DFT results

Crystal	Functional	Remark	Segregation energy referenced to the solute's lowest-energy site in bulk Rh (negative values favor segregation) [eV]
diffusion of Ge along the fcc Rh Σ5 (210)[001] symmetric tilt GB	PBEsol	the same calculation in r2SCAN missed its lab check	-0.87